Calculated properties

Compound, Symmetry, Case, Theory, Remark, Result, experiment
C₃HfSi₂, No. 186, -, PBE, doubtful, mean electronic relative permittivity 11.07; long-wavelength refractive index (mean over directions) 3.328, -
ordered Cd₀.₅Zn₀.₅S, No. 156, -, LDA, doubtful, mean electronic relative permittivity 6.429, -
anatase HfO2, I41/amd, -, PBE, -, mean electronic relative permittivity 4.121; long-wavelength refractive index (mean over directions) 2.030; birefringence (extraordinary less ordinary index) -0.026, "HfO2 (phase not stated): electronic permittivity = 4 (refractive index squared), refractive index = 2.122 (at 589 nm)"
As₂Mg₄Te, No. 187, -, PBEsol, doubtful, mean electronic relative permittivity 8.252; long-wavelength refractive index (mean over directions) 2.873, -
Cu₂S, No. 166, -, PBEsol, doubtful, mean electronic relative permittivity 10.84, -
SeZn, -, -0.75% biaxial strain in the (110) plane, PBEsol, doubtful, mean electronic relative permittivity 7.410; long-wavelength refractive index (mean over directions) 2.722, "unstrained SeZn (F-43m): electronic permittivity = 5.7, refractive index = 2.4 (at 2500 nm)"
ordered Hg₀.₅Mg₀.₅S, No. 156, -2% uniaxial strain along [0001], PBE, doubtful, mean electronic relative permittivity 6.654; long-wavelength refractive index (mean over directions) 2.580, -
ordered KBr₀.₇₅Cl₀.₂₅, No. 229, -, LDA, -, mean electronic relative permittivity 2.942; long-wavelength refractive index (mean over directions) 1.715; birefringence (extraordinary less ordinary index) 0.000, -
CdSSeZn, No. 25, at 0.5 GPa, PBEsol, doubtful, mean electronic relative permittivity 7.060; long-wavelength refractive index (mean over directions) 2.657, -
tetragonal BaO₃Ti, -, +1.5% biaxial strain in the (001) plane, LDA, -, mean electronic relative permittivity 6.476; long-wavelength refractive index (mean over directions) 2.545; birefringence (extraordinary less ordinary index) -0.078, "unstrained BaO3Ti (P4mm): electronic permittivity = 5.8 (from n squared), refractive index = 2.4 (average index), size of the birefringence = 0.064 (single crystal, at 600 nm)"
AsBiCa₂K₂, No. 99, -, PBE, doubtful, mean electronic relative permittivity 6.710; long-wavelength refractive index (mean over directions) 2.590, -
Ag₂Cs₃KSb₂, No. 6, -, PBE, doubtful, mean electronic relative permittivity 6.925; long-wavelength refractive index (mean over directions) 2.631, -